DFT results

At the PBEsol+SOC level, CaEuFe4Si4 (Cmmm) (-3% biaxial strain in the (010) plane) shows a magnetization M of 1.01 μB per atom. At the WC level, MnFe$_{2}$MgN (#123) ((001)-plane biaxial strain: +2%, cell clamped out of plane) shows a calculated E$_{gap}$ of 0.00 eV. At the B3PW91 level, K3InH2F4 (C2/m) shows a calculated E$_{gap}$ of 6.93 eV. According to r2SCAN, calcium molybdenum oxide (#125) has a threshold energy for strong absorption (10 per micrometer) of 4.114 eV, a reflectance (589 nm) of 15.20 %, a 589 nm refractive index of 2.278, an extinction coefficient k at 589 nm of 0.000 and a 193 nm refractive index of 2.201. When CaMoO4 (powellite, tetragonal, I41/a) is measured, the refractive index is 1.974 (at 589 nm). According to r2SCAN+rVV10, Co$_{3}$Zn$_{4}$ (#166) has a magnetization M of 0.73 μB per atom. At the MS2 level, Ag$_{2}$CdSnTeS$_{2}$Se (#8) (remark: doubtful: it includes the strain energy of another functional's geometry) shows a heat of formation of -0.25 eV per atom. At the MACE-MPA-0 (machine-learned potential) level, CaCu$_{2}$GeS$_{4}$ (#121) shows a lowest zone-center optical phonon frequency (negative if imaginary) of 63.95 cm⁻¹. According to HSE06, CrRh$_{2}$Pb (#139) (fixed CrRh$_{2}$Sn cell) has a largest local magnetic moment (spin contribution) of 3.393 μB. At the r2SCAN+rVV10 level, a sheet of Nb2S3Te (+0.8% uniaxial strain along a shortest lattice vector) shows a calculated E$_{gap}$ of 0.00 eV. At the MS2 level, HfGe (#71) shows a density of states within about 0.2 eV of the Fermi energy of 0.836 states/eV per atom and a ⟨v$_{F}$⟩ of 3.845 10⁵ m/s. According to rev-vdW-DF2, RuCu2O5 (I4mm) has a cell parameter a of 5.424 Å, a mass density of 3.836 g/cm3, a mean nearest-neighbor separation of 1.852 Å, a minimum first-shell distance around Cu of 1.937 Å and a maximum first-shell Cu–neighbour separation r$_{max}$ of 1.937 Å. According to PET-MAD-S 1.6 (machine-learned potential), InAl$_{2}$C (#194) (2 GPa) has a V/N of 14.4 Å³ per atom. According to HSE06, dicopper tin trisulfide (#164) has a calculated E$_{gap}$ of 0.00 eV. At the BEEF-vdW level, Fe$_{7}$Co (#166) shows a heat of formation of -0.03 eV per atom. At the PET-OMat-S (machine-learned potential) level, In2Ga3Al3P8 (P3m1) shows a bulk modulus of 72 GPa. At the SCAN+rVV10 level, Cs3FeO4 (I4/mmm) shows a largest local magnetic moment (spin contribution) of 3.017 μB. At the MS-PBEl level, InAl$_{3}$N$_{3}$As (#8) shows a heat of formation of -0.56 eV per atom. At the PET-OMat-S (machine-learned potential) level, Fe2Co (Cmcm) shows a heat of formation of -0.03 eV per atom. According to mBEEF, WSn2S2Se4 (P3m1) (at 3 GPa) has a reflectance (589 nm) of 24.13 %, a 589 nm refractive index of 2.861, an extinction coefficient k at 589 nm of 0.420, a 193 nm refractive index of 2.290 and an extinction coefficient k at 193 nm of 2.415. At the HSE06 level, In$_{2}$PAs (#6) (+1.5% (100) biaxial strain) shows a calculated E$_{gap}$ of 0.70 eV. According to BEEF-vdW, Mn5In (Cmmm) (+2% uniaxial strain along [010]) has a density of states within about 0.2 eV of the Fermi energy of 0.981 states/eV per atom, a spin polarisation in the vicinity of the Fermi level of -0.97 % and a largest local magnetic moment (spin contribution) of 3.117 μB. At the EAM (force field) level, AgCu$_{2}$ (#63) shows a VRH shear modulus G of 27.96 GPa, a polycrystalline Young's modulus (Hill) of 78.03 GPa, a Poisson's ratio (Voigt–Reuss–Hill average) of 0.396, an isotropic aggregate V$_{P}$ of 4.177 km s⁻¹, a transverse sound velocity v$_{t}$ of the polycrystalline aggregate of 1.736 km s⁻¹ and a Θ$_{D}$ (elastic) of 242.5 K. According to r2SCAN, Hf2O (P-3m1) (remark: doubtful: two programs disagree under PBEsol) has a V/N of 15.2 Å³ per atom. According to GLLB-SC, huntite-type YAl$_{3}$B$_{4}$O$_{12}$ (16 GPa) has an electron effective mass m* of 1.88 m0.